Simulation summary

Compound, System, Functional, Remark, p-projected spin magnetization within the atom's PAW sphere [electrons]
α-quartz silica, "N_O–Mg_Si center, charge +2, spin 1/2, about C1 symmetry, nucleus: O with 1 N at 1.47 Å, 1 Si at 1.70 Å and 1 Mg at 2.00 Å, 1.47 Å from the atom with the most spin", HSE06, -, 0.033
monoclinic hafnium oxide, "N_i–F_O center, charge +1, spin 1/2, on the O site with 3 Hf at a mean 2.08 Å, about C1 symmetry, nucleus: O with 1 N at 1.39 Å and 3 Hf at 2.16 to 2.31 Å, 1.39 Å from the atom with the most spin", HSE06, this charge is never the stable one, 0.142